{"formula": "amorphous InGaZnO_x (In/Ga/Zn molar ratio 1/2/1)", "case": "Ga atom (bonded to 5 O; to 4 O without the defect; 3.58 Å from the defect) at interstitial H (charge -1; as H on metal; nearest metals Ga at 1.6 Å, In at 2.1 Å, Zn at 2.9 Å, Zn at 3.4 Å and Zn at 3.4 Å)", "xc": "DFT-r2SCAN", "remark": "not checked against measurements; a learned potential made the glass; usually not the lowest form at this charge; includes a lasting rearrangement of the glass; without the cell's charged background, about 0.2 eV higher per unit of positive charge; with the core hole its sign may differ", "initial-state ΔBE(Ga 1s) vs. the Ga mean in the defect-free film [eV]": -0.24, "initial-state Ga 1s core-level binding energy shift relative to the same atom in the defect-free structure [eV]": -0.40}
{"formula": "a-Ga-Zn-O (cation ratio Ga:Zn = 1:5)", "case": "Ga atom (with a share of the trapped electrons; neighbours O at 1.91, 1.94 and 1.95 Å; nearest metal Zn at 2.42 Å; 1.6 Å from the defect) at an O vacancy with one H 2.8 Å away (charge -1; as H on metal; the missing O was bonded to 1 Ga and 2 Zn; the metals nearest to the vacant site are Zn at 1.5 Å, Ga at 1.6 Å, Zn at 1.9 Å, Zn at 3.2 Å and Zn at 3.5 Å)", "xc": "HSE06 on r2SCAN geometries", "remark": "such values missed their lab check; a learned potential made the glass; metals trap two of the electrons, and in HSE06 such forms are almost never as stable as charge +1", "⁷¹Ga C_Q [MHz]": 25.0, "quadrupolar asymmetry": 0.80}
{"formula": "(112̄0)-plane 180° domain wall of wz-Al₀.₆₆₇Lu₀.₃₃₃N", "case": "the armchair inversion boundary, one random arrangement of 240 sites", "xc": "r2SCAN+rVV10", "lattice parameter a of a single domain [Å]": 3.317, "single-domain lattice constant c [Å]": 5.088}
{"formula": "adsorbate-free InP(110)", "case": "band of the In-N stretch of N bonded to two C and In (mixed with the skeletal bend at N bonded to two C and In; one mode per cell) at the reacting site after the step SiMe3(NMe2) → SiMe3* + NMe2*, 1.5 nm² cell", "xc": "r2SCAN+rVV10", "remark": "the product may have lower forms", "vibrational frequency in the harmonic approximation [cm-1]": 503, "harmonic vibrational frequency upon H-to-D isotopic substitution [cm-1]": 443}
{"formula": "alpha-quartz SiO2", "sg": "P3221", "case": "Sn on Si's site next to Sn on Si's site, charge -1, spin 1/2, about C1 symmetry, nucleus: O with 1 Si at 1.59 Å and 1 Sn at 1.95 Å, 3.04 Å from the atom with the most spin", "xc": "PBEsol on HSE06 geometries", "remark": "a lower, rearranged state exists", "isotropic part of the ¹⁷O hyperfine tensor [MHz]": -22.5, "electron–nuclear dipolar coupling constant T for ¹⁷O (A∥ = A_iso + 2T) [MHz]": -2.27, "¹⁷O NQCC [MHz]": -4.78, "Voronoi spin population of the atom [electrons]": 0.016}
{"formula": "bare Cu(100)", "case": "ordered monolayer of the phosphonic acid C12H24F3O3P (R-PO(OH)2 → RPO3H* + ½ H2, R = 12,12,12-trifluorododecyl), 3.16 molecules per nm², 1 per cell", "xc": "rev-vdW-DF2", "remark": "this kind of calculation missed its lab check", "molecular layer thickness, taken as the vertical distance from the uncoated surface's top atom to the layer's top atom, H not counted [Å]": 13.0}
{"formula": "Ru(0001)/w-Al₀.₆₇Sc₀.₃₃N(0001)/Ru(0001) junction in short circuit", "case": "8 cation planes thick, ordered alloy with zigzag chains of the rarer cation, hcp Ru strained to fit the film, abrupt single-domain model, with 1/3 N added for each outermost cation at its top interface", "xc": "PBEsol on r2SCAN+rVV10 geometries", "remark": "not checked against measurements", "average electron barrier of the two contacts, poled up minus poled down [eV]": -0.17, "energy asymmetry between the polar states, E(P_up) − E(P_down) [J m⁻²]": -1.11}
{"formula": "fluorinated β-Ga₂O₃(010) with 2.9 terminal F and 8.7 μ-F per nm²", "case": "Cl atom (bonded to 2 Ga of the surface) of reacted HfCl4 (split into Cl3Hf (on F and Ga) and Cl (on Ga)), coverage 0.73 per nm²", "xc": "r2SCAN on r2SCAN+rVV10 geometries", "remark": "the surface is metastable, as it has a lower form; other products may be lower", "ground-state Bader charge of Cl [e]": -0.53, "q_Bader(Cl) with the core hole (hole charge included) [e]": 0.10, "Bader electron gain ΔN of the adsorbate in response to core ionization (overestimates the transferred charge)": 0.30}
{"formula": "a-In-Zn-O (cation ratio In:Zn = 1:5)", "case": "O atom (neighbours Zn at 1.86 Å (which has 3 O), Zn at 1.95 Å (4 O), Zn at 2.14 Å (4 O), In at 2.17 Å (5 O); 2.46 Å from the defect) at an O vacancy (charge +2; the missing O was bonded to 1 In and 3 Zn; nearest metals Zn at 2.0 Å, Zn at 2.2 Å, Zn at 2.5 Å, In at 2.6 Å and In at 3.3 Å), 1 eV broadening, energy scale calibrated to ZnO's measured peak", "xc": "r2SCAN with half a core hole", "remark": "not checked against measurements; a learned potential made the glass", "maximum cross-section σ_max of the 1st of 2 O K-edge absorption peaks [Mb]": 0.71, "O K-edge XAS peak cross-section (peak 2 of 2) [Mb]": 1.15}
{"formula": "uncoated RuAl(110) substrate", "case": "ordered monolayer of the sulfonic acid C6H6O3S (R-SO3H → RSO3* + ½ H2, R = phenyl), 3.19 molecules per nm², 2 per cell", "xc": "rev-vdW-DF2", "remark": "not checked against measurements; r2SCAN+rVV10's magnetism here may be an artefact", "bare-substrate work function [eV]": 4.95}
{"formula": "Si-centred dangling bond with mixed Si₂Ge back-bonding near SiO₂ on Si-strained Si₀.₅Ge₀.₅(001)", "case": "0.8 Å into the Si0.5Ge0.5 from interface 2, total charge 0, reaction: Si• + NH3 → Si-NH2 + H", "xc": "DFT-r2SCAN", "remark": "one path at one site in one model; the bonds that change differ from those named; the released atom ends up bonded, not free; only H's modes are counted; not checked against measurements", "ZPE correction to the forward barrier (H) [eV]": -0.214, "zero-point correction to the forward migration or reaction barrier for ²H [eV]": -0.151, "zero-point energy correction to the reverse barrier for hydrogen [eV]": -0.089, "change in reverse barrier height due to zero-point energy, D case [eV]": -0.063, "zero-point energy contribution to ΔE of reaction, with hydrogen [eV]": -0.125, "zero-point vibrational energy (ZPVE) correction to the energy of reaction, deuterium case [eV]": -0.088}
{"formula": "hydrogenated amorphous Si network (H₁₂Si₁₀₈) in which 10% of the atoms are H", "case": "reaction Si-H + HCl → Si-Cl + H2 of one molecule with one Si-H bond, mean over 3 typical bonds", "xc": "r2SCAN+rVV10", "remark": "this method missed its lab check on reaction energies; a learned potential made the glass; some cells of the glass have a lower form", "final-state energy relative to the free reactant molecule and pristine glass (by-product in the gas phase, negative if exoergic) [eV]": -0.30}
{"formula": "a-In-Zn-O (cation ratio In:Zn = 1:2)", "case": "Zn atom (bonded to 4 O; 4.00 Å from the defect) at interstitial H (charge -1; as H on metal; nearest metals Zn at 1.6 Å, In at 2.2 Å, Zn at 2.4 Å, Zn at 3.1 Å and In at 3.3 Å)", "xc": "DFT-r2SCAN", "remark": "such values missed their lab check; a learned potential made the glass; usually not the lowest form at this charge", "⁶⁷Zn C_Q [MHz]": -14.5, "quadrupolar asymmetry": 0.44}
{"formula": "bare monoclinic ZrO2(001)", "case": "ordered monolayer of the carboxylic acid C11H5F17O2 (R-COOH → RCOO* + H*, R = 1H,1H,2H,2H-perfluorodecyl, H* on a surface anion)", "xc": "r2SCAN+rVV10 on rev-vdW-DF2 geometries", "remark": "this kind of calculation missed its lab check; at one density or more, includes a rearrangement of the surface", "SAM packing density with the lowest energy per adsorbate (1.86 vs 2.48 vs 3.73) [molecules/nm²]": 1.86}
{"formula": "amorphous In-Ga oxide (In:Ga = 2:1)", "case": "O atom (bonded to 4 In; to 3 In without the defect; 2.67 Å from the defect) at an O vacancy holding two H (charge 0; as two H on metals; the missing O was bonded to 2 In and 1 Ga; nearest metals Ga at 1.9 Å, In at 2.0 Å, In at 2.1 Å, In at 3.4 Å and In at 3.8 Å)", "xc": "DFT-r2SCAN", "remark": "not checked against measurements; a learned potential made the glass; the structure isn't a minimum in HSE06; includes a lasting rearrangement of the glass; with the core hole its sign may differ", "initial-state ΔBE(O 1s) vs. the O mean in the defect-free film [eV]": -0.24, "initial-state O 1s core-level binding energy shift relative to the same atom in the defect-free structure [eV]": 0.03}
{"formula": "amorphous Si₃N₄ with 4.3 NH₂/nm² and 4.3 NH/nm²", "case": "band of the antisymmetric Si-N stretch of N bonded to Hf and three Si (the higher in wavenumber of 2 such; 2 modes per cell) at the reacting site after the step N-H* + HfCl4 → N-HfCl3* + HCl, 1.2 nm² cell", "xc": "r2SCAN+rVV10", "remark": "not checked against measurements; one small patch, and a learned potential made the glass; the product may have lower forms", "I_IR per cell (E ⊥ surface) [km/mol]": 12}